Cs4CrSe4 (I-42m) | MACE-MPA-0+D3(BJ) (machine-learned potential) | single-crystal elastic constant C11: 22.21 GPa | single-crystal elastic constant C12: 8.70 GPa | single-crystal elastic constant C13: 6.11 GPa | single-crystal elastic constant C33: 33.23 GPa | single-crystal elastic constant C44: -0.03 GPa
LaCa6 (R-3) | PET-OMat-S (machine-learned potential) | single-crystal elastic constant C11: 30.87 GPa | single-crystal elastic constant C12: 11.23 GPa | single-crystal elastic constant C13: 8.22 GPa | single-crystal elastic constant C33: 37.61 GPa | single-crystal elastic constant C44: 4.44 GPa